Calculated properties

Formula & Method & Remark & Result \\
\hline
one Se atom on free-standing graphene with a divacancy whose 4 rim atoms are replaced by O & transition-state theory on rev-vdW-DF2 on r²SCAN+rVV10 geometries & not checked against measurements; bonds of the sheet break open; the atom probably desorbs more easily than it passes; rough, by a factor of ten or more; no tunnelling & log10 of the rate of crossing the barrier through the sheet in s⁻¹ (from where it lands, 25 °C) -23.1; log10 of the rate of crossing the barrier through the sheet in s⁻¹ (from where it lands, 400 °C) -3.5 \\
one H atom on free-standing pristine monolayer 1H-WS2 & transition-state theory on rev-vdW-DF2 on r²SCAN+rVV10 geometries & not checked against measurements; bonds of the sheet break open; the atom probably desorbs more easily than it passes; rough, by a factor of ten or more; no tunnelling & log10 of the rate of crossing the barrier through the sheet in s⁻¹ (from where it lands, 25 °C) -1.8; log10 of the rate of crossing the barrier through the sheet in s⁻¹ (from where it lands, 400 °C) 6.5 \\
one boron atom on suspended defect-free monolayer 1H-WS2 & transition-state theory on RPBE-D3(0) on r²SCAN+rVV10 geometries & not checked against measurements; bonds of the sheet break open; only between two bound sites, not for getting free; rough, by a factor of ten or more; no tunnelling & log10 of the rate of crossing the barrier through the sheet in s⁻¹ (from where it lands, 25 °C) 3.7; log10 of the rate of crossing the barrier through the sheet in s⁻¹ (from where it lands, 400 °C) 8.9 \\
one H2O molecule on free-standing graphene with a four-atom hole (one C and its three neighbours) & transition-state theory on r²SCAN+rVV10 & not checked against measurements; assumes that the spin changes freely; rough, by a factor of ten or more; no tunnelling & log10 of the rate of crossing the barrier through the sheet in s⁻¹ (per opening, from the gas at 1 bar, 25 °C) -43.9; log10 of the prefactor for crossing the barrier through the sheet in s⁻¹ (per opening, from the gas at 1 bar, 25 °C) 2.9; log10 of the rate of crossing the barrier through the sheet in s⁻¹ (per opening, from the gas at 1 bar, 400 °C) -16.8; log10 of the prefactor for crossing the barrier through the sheet in s⁻¹ (per opening, from the gas at 1 bar, 400 °C) 3.9 \\
one P atom on free-standing monolayer 1H-WS2 with one S vacancy in the upper face & transition-state theory on r²SCAN+rVV10 & not checked against measurements; bonds of the sheet break open; new bonds form within the sheet; a lower path may be missing; the atom probably desorbs more easily than it passes; rough, by a factor of ten or more; no tunnelling & log10 of the rate of crossing the barrier through the sheet in s⁻¹ (from where it lands from above, 25 °C) -101.2; log10 of the prefactor for crossing the barrier through the sheet in s⁻¹ (from where it lands from above, 25 °C) 12.7; log10 of the rate of crossing the barrier through the sheet in s⁻¹ (from where it lands from above, 400 °C) -37.7; log10 of the prefactor for crossing the barrier through the sheet in s⁻¹ (from where it lands from above, 400 °C) 12.8 \\
one He atom on free-standing graphene with a divacancy whose 4 rim atoms each carry one H & transition-state theory on HSE06-D3(BJ) on r²SCAN+rVV10 geometries & not checked against measurements; rough, by a factor of ten or more; no tunnelling & log10 of the rate of crossing the barrier through the sheet in s⁻¹ (per opening, from the gas at 1 bar, 25 °C) -27.7; log10 of the rate of crossing the barrier through the sheet in s⁻¹ (per opening, from the gas at 1 bar, 400 °C) -8.6 \\